Simulation summary

We ran r2SCAN on the Mg-S pair (Mg on Cu's site and S on Cu's site) in Cu (Fm-3m) (108-site supercell) (remark: not checked against measurements; only an order of magnitude, with no vibrational entropy) and found that its log10 of the equilibrium association constant K = [XY]/([X][Y]) in dilute solution at 100 °C (pair and free-solute concentrations per host atom) is 3.6 and its log10 of the equilibrium association constant K = [XY]/([X][Y]) in dilute solution at 400 °C (pair and free-solute concentrations per host atom) is 2.5.